Computed values

Calculations on an O atom (bonded to 1 In, 1 Ga and 1 Zn; 3.58 Å from the defect) at interstitial H (charge -1; as a hydroxyl; nearest metals Ga at 2.4 Å, Zn at 2.5 Å, Zn at 2.5 Å, In at 2.6 Å and In at 3.1 Å) in amorphous InGaZnO₄ with a low mass density of 5.24 g cm⁻³ with HSE06 on r2SCAN geometries (remark: such values missed their lab check; a learned potential made the glass; metals trap two of the electrons, and in HSE06 such forms are almost never as stable as charge +1; includes a lasting rearrangement of the glass) yield a ¹⁷O NMR quadrupolar coupling parameter C_Q of 4.18 MHz.
With HSE06 on r2SCAN geometries, we obtain for an O atom (bonded to 1 In, 1 Ga and 2 Zn; 3.00 Å from the defect) at an O vacancy (charge 0; the missing O was bonded to 1 Ga and 2 Zn; nearest metals Ga at 1.5 Å, Zn at 1.6 Å, Zn at 2.6 Å, Ga at 2.9 Å and Zn at 3.7 Å) in amorphous indium gallium zinc oxide with an atomic ratio of In:Ga:Zn = 1:3:6 (remark: such values missed their lab check; a learned potential made the glass; includes a lasting rearrangement of the glass) a ¹⁷O NMR quadrupolar coupling parameter C_Q of 4.60 MHz.
With LAK on r2SCAN geometries, we obtain for an O atom (bonded to 3 In and 1 Ga; 3.90 Å from the defect) at interstitial H (charge -1; as H on metal; nearest metals In at 1.8 Å, Ga at 2.6 Å, Zn at 2.7 Å, Zn at 2.7 Å and In at 2.7 Å) in amorphous In-Ga-Zn oxide (In:Ga:Zn = 2:1:1) (remark: such values missed their lab check; a learned potential made the glass; usually not the lowest form at this charge; includes a lasting rearrangement of the glass) a ¹⁷O NMR quadrupolar coupling parameter C_Q of 2.42 MHz.
With r2SCAN, we obtain for an O atom (of a hydroxyl; neighbours Ga at 1.92 Å (which has 5 O), Zn at 1.94 Å (5 O); H at 0.988 Å; 0.99 Å from the defect) at an O vacancy holding two H (charge +2; as one H on metal and a hydroxyl; the missing O was bonded to 2 In and 1 Ga; nearest metals In at 2.1 Å, In at 2.4 Å, Ga at 2.4 Å, Ga at 3.2 Å and Zn at 3.5 Å) in amorphous indium gallium zinc oxide with an atomic ratio of In:Ga:Zn = 3:1:2 (remark: such values missed their lab check; a learned potential made the glass) a ¹⁷O NMR quadrupolar coupling parameter C_Q of -4.93 MHz and an EFG asymmetry parameter η of 0.37.
Calculations on an O atom (bonded to 5 Zn; 2.96 Å from the defect) at interstitial H (charge +1; as a hydroxyl; nearest metals Zn at 2.4 Å, Zn at 2.5 Å, Zn at 2.5 Å, Zn at 2.6 Å and Zn at 2.7 Å) in amorphous In-Zn mixed oxide with a molar In-to-Zn ratio of 1:5 with LAK on r2SCAN geometries (remark: such values missed their lab check; a learned potential made the glass; includes a lasting rearrangement of the glass) yield a ¹⁷O NMR quadrupolar coupling parameter C_Q of -1.76 MHz.
With HSE06 on r2SCAN geometries, we obtain for an O atom (bonded to 2 In and 2 Ga; 3.58 Å from the defect) at an O vacancy holding two H (charge +2; as one H on metal and a hydroxyl; the missing O was bonded to 1 In and 2 Ga; nearest metals In at 2.0 Å, Ga at 2.2 Å, Ga at 2.2 Å, Ga at 3.2 Å and In at 3.3 Å) in amorphous In-Ga mixed oxide with a molar In-to-Ga ratio of 1:1 (remark: such values missed their lab check; a learned potential made the glass; the structure isn't a minimum in HSE06) a ¹⁷O NMR quadrupolar coupling parameter C_Q of 4.21 MHz.
With HSE06 on r2SCAN geometries, we obtain for an O atom (bonded to 3 In and 1 Zn at 2.03 to 2.34 Å) in amorphous indium gallium zinc oxide with an atomic ratio of In:Ga:Zn = 5:1:3 (undefected host, quenched structure no. 4) (remark: such values missed their lab check; a learned potential made the glass; the sign means little, as η is near 1) a ¹⁷O NMR quadrupolar coupling parameter C_Q of -1.52 MHz.
Calculations on an O atom (bonded to 2 In, 1 Ga and 1 Zn; to 1 In, 1 Ga and 2 Zn without the defect; 2.72 Å from the defect) at an O vacancy holding one H (charge -1; as H on metal; the missing O was bonded to 2 In and 2 Zn; nearest metals Zn at 1.9 Å, In at 1.9 Å, Zn at 2.3 Å, In at 2.6 Å and Zn at 3.7 Å) in amorphous indium gallium zinc oxide with an atomic ratio of In:Ga:Zn = 2:1:3 with HSE06 on r2SCAN geometries (remark: such values missed their lab check; a learned potential made the glass; it may ionize in a larger cell; metals trap two of the electrons, and in HSE06 such forms are almost never as stable as charge +1) yield a ¹⁷O NMR quadrupolar coupling parameter C_Q of 3.85 MHz.
With r2SCAN, we obtain for an O atom (bonded to 1 In, 1 Ga and 1 Zn; 3.09 Å from the defect) at an O vacancy (charge 0; the missing O was bonded to 1 Ga and 2 Zn; nearest metals Zn at 1.5 Å, Ga at 1.6 Å, Zn at 1.8 Å, Zn at 3.4 Å and In at 3.6 Å) in amorphous indium gallium zinc oxide with an atomic ratio of In:Ga:Zn = 1:1:4 (remark: such values missed their lab check; a learned potential made the glass) a ¹⁷O NMR quadrupolar coupling parameter C_Q of -4.06 MHz and an EFG asymmetry parameter η of 0.57.
With r2SCAN, we obtain for an O atom (bonded to 1 Ga and 2 Zn; 2.99 Å from the defect) (the lower in coupling of 2 such) at an O vacancy holding one H (charge -1; as H on metal; the missing O was bonded to 2 Ga and 2 Zn; nearest metals Zn at 1.9 Å, Ga at 2.1 Å, Ga at 2.1 Å, Zn at 2.2 Å and Zn at 3.2 Å) in amorphous Ga-Zn mixed oxide with a molar Ga-to-Zn ratio of 1:1 (remark: such values missed their lab check; a learned potential made the glass; metals trap two of the electrons, and in HSE06 such forms are almost never as stable as charge +1; the sign means little, as η is near 1) a ¹⁷O NMR quadrupolar coupling parameter C_Q of -4.76 MHz and an EFG asymmetry parameter η of 0.90.
With LAK on r2SCAN geometries, we obtain for an O atom (bonded to 3 Ga; 2.33 Å from the defect) at interstitial H (charge +1; as a hydroxyl; nearest metals Ga at 2.5 Å, In at 2.7 Å, Ga at 2.8 Å, In at 3.1 Å and Ga at 3.2 Å) in amorphous indium gallium zinc oxide with an atomic ratio of In:Ga:Zn = 1:4:1 (remark: such values missed their lab check; a learned potential made the glass) a ¹⁷O NMR quadrupolar coupling parameter C_Q of 4.55 MHz.
With r2SCAN, we obtain for an O atom (bonded to 2 In and 1 Ga; 3.51 Å from the defect) at an O vacancy (charge +2; the missing O was bonded to 1 In and 2 Ga; nearest metals Ga at 2.0 Å, Ga at 2.1 Å, In at 2.2 Å, Ga at 3.2 Å and In at 3.2 Å) in amorphous In-Ga mixed oxide with a molar In-to-Ga ratio of 3:1 (remark: such values missed their lab check; a learned potential made the glass) a ¹⁷O NMR quadrupolar coupling parameter C_Q of 4.27 MHz and an EFG asymmetry parameter η of 0.82.
With LAK on r2SCAN geometries, we obtain for an O atom (bonded to 1 Ga and 3 Zn; 2.74 Å from the defect) at an O vacancy holding one H (charge +1; as H on metal; the missing O was bonded to 1 In and 2 Zn; nearest metals Zn at 1.8 Å, In at 2.0 Å, Zn at 2.8 Å, Zn at 2.9 Å and Zn at 3.0 Å) in amorphous indium gallium zinc oxide with an atomic ratio of In:Ga:Zn = 1:1:2 (remark: such values missed their lab check; a learned potential made the glass) a ¹⁷O NMR quadrupolar coupling parameter C_Q of 2.76 MHz.
Calculations on an O atom (bonded to 2 Ga and 1 Zn at 1.88 to 1.98 Å) in amorphous In-Ga-Zn oxide (In:Ga:Zn = 1:3:2) (defect-free, quenched sample 2) with r2SCAN (remark: such values missed their lab check; a learned potential made the glass) yield a ¹⁷O NMR quadrupolar coupling parameter C_Q of 4.52 MHz and an EFG asymmetry parameter η of 0.31.
With HSE06 on r2SCAN geometries, we obtain for an O atom (bonded to 1 In and 2 Ga at 1.82 to 2.12 Å) in amorphous In-Ga mixed oxide with a molar In-to-Ga ratio of 1:2 (undefected host, quenched structure no. 1) (remark: such values missed their lab check; a learned potential made the glass) a ¹⁷O NMR quadrupolar coupling parameter C_Q of 5.30 MHz.
With HSE06 on r2SCAN geometries, we obtain for an O atom (bonded to 4 In at 2.10 to 2.28 Å) in amorphous indium gallium zinc oxide with an atomic ratio of In:Ga:Zn = 3:1:1 (undefected host, quenched structure no. 2) (remark: such values missed their lab check; a learned potential made the glass) a ¹⁷O NMR quadrupolar coupling parameter C_Q of 2.94 MHz.